DFT results

## tin monophosphide (SnP) [Cmc2$_{1}$, #36]
r²SCAN+rVV10 results
calculated bandgap: 0.8 eV

## AuCClSe [Cmcm, #63]
r²SCAN0 results
calculated bandgap: 3.8 eV

## ordered CuI$_{2}$Br$_{0.5}$Cl$_{0.5}$ [Pm, #6]
DFT-HSE06 results
calculated bandgap: 1.8 eV

## Ag$_{2}$V$_{3}$ [I4/mmm, #139], constrained to the Ti$_{3}$Ag$_{2}$ lattice
DFT-r2SCAN results
calculated bandgap: 0.0 eV

## AgK$_{5}$O$_{2}$Se [P4/mmm, #123], uniaxial strain ε = +1% along [001]
r²SCAN+rVV10 results
calculated bandgap: 1.8 eV

## Mo3S4 [R-3]
DFT (LDA) results
calculated bandgap: 0.0 eV
measured: band gap = 0 eV (Mo6PbS8 type, a metal, no gap)

## Ag$_{3}$Au$_{8}$ [C2/m, #12], biaxial ε$_{∥}$ = -1.5%, (001) plane
DFT-HSE06 results
calculated bandgap: 0.0 eV

## Al$_{2}$Cu$_{4}$Y [I4/mmm, #139], biaxial ε$_{∥}$ = -1.2%, (001) plane
DFT-r2SCAN results
calculated bandgap: 0.0 eV